Computed values

HfTa5N6 in P-6m2, no. 187 / PBEsol / volume 10.6 Å³/atom
CeLaH4 in R-3m, no. 166 / PET-OMat-S (machine-learned potential) / volume 14.3 Å³/atom
Al2NP in R3m, no. 160, biaxially strained by +2% in the (11-20) plane / PET-OMat-S+D3(BJ) (machine-learned potential) / volume 15.2 Å³/atom
Pd3Ag3Sn2 in Pmm2 / PBEsol / density of states within about 0.2 eV of the Fermi level 0.398 states/eV per atom / shear modulus (Hill average) 32.84 GPa / Young's modulus (Hill average) 91.21 GPa / Poisson's ratio (Hill average) 0.389 / longitudinal speed of sound in a polycrystal 4.067 km/s / transverse speed of sound in a polycrystal 1.735 km/s